{"formula": "N replacing O near the interface of an amorphous Al2O3 layer on amorphous InGa3Zn2O8", "case": "mixed Ga/Zn coordination (2 Ga, 2 Zn), 2.5 Å inside a-InGa3Zn2O8 from interface 1", "xc": "TASK", "remark": "one site in one model; a metastable level in HSE06; includes a wider rearrangement of the stack; not converged with the cell's size; an unsure charge correction; the same calculation in HSE06 missed its lab check", "(+3/+2) charge transition level above the a-InGa3Zn2O8 VBM [eV]": 1.44, "(+2/+1) charge transition level above the a-InGa3Zn2O8 VBM [eV]": 1.59}
{"formula": "CH3(ad) on a Rh(211) slab preloaded with 1.7 acac ligands per nm²", "case": "1.78 nm² cell, acac: acetylacetonate", "xc": "rev-vdW-DF2", "remark": "this method missed its lab check on clean surfaces", "adsorption energy (negative values indicate binding) [eV]": -2.42}
{"formula": "bare tetragonal SrTiO3(001), TiO2-ended", "case": "ordered monolayer of the amine C10H6F17N (R-NH2 → RNH2*, R = 1H,1H,2H,2H-perfluorodecyl), molecular coverage 3.3 nm⁻², 1 per periodic cell", "xc": "optB88-vdW on rev-vdW-DF2 geometries", "remark": "this kind of calculation missed its lab check; such changes were mostly too negative", "work function shift ΔΦ on coating (vacuum-level step, excluding band bending) [eV]": -0.47}
{"formula": "Si (elemental silicon)", "case": "complex of a substitutional Te impurity and a substitutional Sb impurity, charge 0, spin 1/2, about C3v symmetry, nucleus: Si with 4 Si at 2.34 to 2.36 Å, 5.75 Å from the atom with the most spin, mean of 3 alike", "xc": "DD-PBE0 on HSE06 geometries", "remark": "the cell is far too small for this state; the isotropic part lacks core polarization", "isotropic ²⁹Si hyperfine parameter A_iso [MHz]": -21.4, "A_dip(²⁹Si) (A∥ = A_iso + 2A_dip) [MHz]": -0.34}
{"formula": "bare W(110)", "case": "C atom (bonded to H, 2 C and Mo; C-C 1.39 to 1.42 Å, C-Mo 2.42 Å; one of 5 alike) of intact adsorbed Mo(C6H6)2, coverage 0.88 per nm²", "xc": "r²SCAN on r²SCAN+rVV10 geometries", "remark": "partly dissociated, with a bond stretched by over 18%; a charge-transfer final state, so the main line may lie higher", "net Bader charge of the core-ionized carbon atom, core-hole charge included [e]": -1.28, "adsorbate Bader electron gain in the core-hole state (overstates charge transfer)": 0.93}
{"formula": "As in place of one Ni atom 5.2 Å below the ferromagnetic Ni(100) surface", "xc": "BEEF-vdW on rescaled rev-vdW-DF2 geometries", "remark": "the same calculation in rev-vdW-DF2 missed its lab check on pure metals", "formation energy of substitutional As on the Ni site relative to AsH3(g) − 3/2 H2(g) and ferromagnetic Ni(s) [eV]": -1.17}
{"formula": "reaction MoH2Cp2* → MoHCp2* + H* on Mo(321)", "xc": "harmonic transition-state theory on RPBE//rev-vdW-DF2", "remark": "an adsorbate's ring lies on the surface, and has nearly left its metal; the barrier may be too low, as DFT didn't follow the whole path; it probably has a faster way to split", "log10 of the forward rate coefficient in s⁻¹ at 200 °C": 12.6, "log10 of the forward rate coefficient in s⁻¹ at 300 °C": 12.6, "log10 of the forward rate coefficient in s⁻¹ at 400 °C": 12.7, "log10 of the reverse reaction rate per site in s⁻¹ at unit coverages and 300 °C": 4.9}
{"formula": "vitreous Ta3N5", "case": "reaction Ta-N + H2 → Ta-H + H-N of one molecule with one Ta-N bond, site: one bond selected for low TS energy, length: 2.2 Å, attacked Ta neighbours: 6 N, leaving N neighbours: 4 Ta, angles to the bond at N: 96°, 98°, 160°", "xc": "r²SCAN+rVV10", "remark": "not checked against measurements; a learned potential made the glass; the search is unsure in glasses with a metal", "pre-reactive complex energy relative to the separated reactants (free molecule and empty glass) [eV]": 0.47}
{"formula": "C", "sg": "Fd-3m", "case": "Mo on C's site, charge 0, spin 1, about Td symmetry, nucleus: Mo with 12 C at 1.86 to 2.59 Å, part of the defect and with the most spin", "xc": "DD-PBE0 on HSE06 geometries", "remark": "transition-metal guests' couplings missed their lab check; the orbital term is left out, and may be large", "⁹⁵Mo Fermi contact coupling [MHz]": 45.3, "anisotropic ⁹⁵Mo hyperfine constant b (A∥ = a + 2b) [MHz]": 0.00}
{"formula": "ordinary Si–O bond near the interface between the SiO2 film and Si0.75Ge0.25(001) strained to match Si", "case": "0.6 Å into the Si0.75Ge0.25 from interface 1, total charge 0, reaction: Si-O + HF → Si-F + H-O", "xc": "r2SCAN", "remark": "one path at one site in one model; not checked against measurements", "Ea,fwd [eV]": 1.04, "reverse barrier [eV]": 0.36, "energy of reaction (final minus initial state) [eV]": 0.68}
{"formula": "monoclinic zirconium(IV) oxide", "sg": "P21/c", "case": "complex of a N-for-O substitution and a La-for-Zr substitution, charge 0, on the O site with 4 Zr at 2.15 to 2.27 Å, atom: Zr with 6 O at 2.02 to 2.35 Å and 1 N at 2.11 Å, 2.1 Å from the defect", "xc": "r²SCAN ΔSCF", "remark": "such values missed their lab check, which had only other elements", "Zr 3d core-level binding energy shift from the defect-free crystal [eV]": -0.37, "Zr 3d initial-state CLS vs. defect-free bulk [eV]": -0.30, "screening contribution to the Zr 3d binding-energy shift with respect to the pristine crystal [eV]": -0.07}
{"formula": "amorphous gallium zinc oxide with an atomic Ga:Zn ratio of 5:1", "case": "O atom (neighbours Ga at 1.85 Å (which has 4 O), Ga at 1.88 Å (4 O), Ga at 1.93 Å (4 O); 2.43 Å from the defect) at an O vacancy (charge +2; the missing O was bonded to 3 Ga; nearest metals Ga at 2.0 Å, Ga at 2.1 Å, Ga at 2.7 Å, Ga at 2.7 Å and Zn at 3.2 Å)", "xc": "LAK on r²SCAN geometries", "remark": "such values missed their lab check; a learned potential made the glass", "¹⁷O quadrupolar coupling constant C_Q [MHz]": 6.61, "asymmetry parameter of the nuclear quadrupole interaction": 0.44}